DFT results

We ran PBE on a (110)-oriented surface of chalcopyrite ZnSnP2 (I-42d) (7.9 Å thick film) (remark: doubtful: it includes the strain energy of another functional's geometry) and found that its surface energy σ is 0.7 J m⁻².
When the (100) surface of MnP-type PtGe (Pnma) (11.6 Å film) is calculated with PBEsol, the electronic DOS in a window of about ±0.2 eV centered on the Fermi energy is 0.349 states/eV per atom.